DD-PBE0 gives F_i in a-Ga-Zn-O (Ga:Zn = 2:1) (site where it relaxes to a fluoride ion in charge state -1, d(F–Zn) = 2.01, 2.20 Å, d(F–Ga) = 2.07 Å, E$_F$ = E$_{CBM}$, μ_F = ½E(F$_2$)) (remark: a learned potential made the glass; not checked against measurements; one site in one model; includes a lasting rearrangement of the glass) an E^f (q = -1) of -4.14 eV.